{"compound": "Sc₂TiNi₂", "space_group": "P4/mbm", "method": "r2SCAN", "field gradient Vzz (Sc) [×10²¹ V/m²]": -2.59, "field gradient's asymmetry (Sc)": 0.80, "quadrupole coupling size (Sc) [MHz]": 13.8, "highest NQR line (Sc) [MHz]": 2.75, "field gradient Vzz (Ti) [×10²¹ V/m²]": 3.20, "field gradient's asymmetry (Ti)": 0.00}